DFT results

We ran r²SCAN on an O vacancy in amorphous Ga-Zn oxide (Ga:Zn = 2:1) (168-atom sample no. 8) (remark: a learned potential made the glass; not checked against measurements; corrected for the glass's own relaxation) and found that its long-range E_m from the lowest-energy site in the +2 charge state is 1.51 eV.

When single ruthenium adatom on a suspended hexagonal SiO2 bilayer without defects (where it lands) is calculated with r²SCAN+rVV10, the Bader charge of Ru is 0.06 e, the site-projected moment of Ru (Hirshfeld scheme) is 1.85 μB, the total spin moment of the cell is 2 μB, the shortest ruthenium–oxygen distance is 2.14 Å and the shortest ruthenium–silicon distance is 2.30 Å.

We ran r²SCAN on a Ga atom (bonded to 4 O; 3.73 Å from the defect) at interstitial H (charge -1; as a hydroxyl; nearest metals Ga at 2.4 Å, In at 2.6 Å, Ga at 2.6 Å, In at 3.0 Å and Zn at 3.1 Å) in amorphous In-Ga-Zn-O (In:Ga:Zn = 2:3:1) (remark: not checked against measurements; a learned potential made the glass; metals trap two of the electrons, and in HSE06 such forms are almost never as stable as charge +1; without the cell's charged background, about 0.2 eV higher per unit of positive charge; with the core hole its sign may differ) and found that its initial-state ΔBE(Ga 1s) vs. the Ga mean in the defect-free film is -0.41 eV and its change in the atom's initial-state Ga 1s binding energy on introducing the defect is -0.39 eV.

When an O atom (bonded to 2 In and 1 Ga; 3.13 Å from the defect) at an O vacancy (charge 0; the missing O was bonded to 1 In, 1 Ga and 1 Zn; nearest metals Ga at 1.4 Å, Zn at 1.8 Å, In at 2.2 Å, Zn at 3.0 Å and In at 3.5 Å) in reduced-density amorphous InGaZnO4 (ρ = 5.24 g cm⁻³) is calculated with LAK on r²SCAN geometries (remark: such values missed their lab check; a learned potential made the glass), the ¹⁷O C_Q is 5.33 MHz.

When Si(OH)3–N(CH3)2 + H3O⁺(aq) (Si–N acid hydrolysis, SiCN cluster model) (3 further explicit waters, etchant at 1 mol/L, associative path) is calculated with ωB97M-V/SMD//B3LYP-D4 (remark: this method missed its lab check; the change with temperature is unreliable; ωB97M-V's Si-N barriers are far below those from measured etch rates), the activation free energy at 80 °C (largest rise from the reactants or any earlier minimum) is 30.5 kJ mol⁻¹, the log10(k_Eyring/s⁻¹) per bond at 80 °C with 1 mol/L etchant is 8.4, the activation free energy at 160 °C (largest rise from the reactants or any earlier minimum) is 30.6 kJ mol⁻¹ and the log10(k_Eyring/s⁻¹) per bond at 160 °C with 1 mol/L etchant is 9.3.

When gaseous ScCl3(SMe2) (name: trichloro(dimethyl sulfide)scandium) is calculated with ωB97X-D3(BJ), the Hirshfeld charge of the scandium atom is 0.45 e, the Hirshfeld partial charge on each chlorine atom is -0.27 e and the Hirshfeld charge on the dimethyl sulfide ligand is 0.35 e.

We ran r²SCAN on HSE06 geometries on a vacancy of Mg in MgO (Fm-3m) (charge -1, spin 1/2, about C4v symmetry) (remark: HSE06, which gave the structure, may spread the hole too far) and found that its net unpaired spin on all magnesium atoms combined is -0.02 electrons and its net unpaired spin on all oxygen atoms combined is 1.02 electrons.

We ran B3LYP-D4/C-PCM on the second transition state in the aqueous cleavage of the Si-O bond of Si(OH)3-OSiH3 (a cluster model of SiO2) by HO2⁻ (keeping its O-O bond) (3 further explicit waters, etchant at 1 mol/L, associative path; at this point: Si-O breaks) and found that its Si–O(leaving group) distance is 2.297 Å and its magnitude of the imaginary wavenumber is 188 cm-1.